r2SCAN meta-GGA predicts that FeScB₄ in Pbam has an elongation of the crystal's equilibrium form of 1.03, an equilibrium morphology flatness of 1.11, a Wulff area fraction of the main facet family of 41 %, a surface energy weighted by Wulff facet area fractions of 2.659 J/m², a 5 nm particle formation energy of -0.452 eV atom⁻¹ and a sphericity (Wulff construction) of 0.91.
r²SCAN+rVV10 predicts that Zr2TiO6 in P42/mnm has an E_form of -3.59 eV atom⁻¹.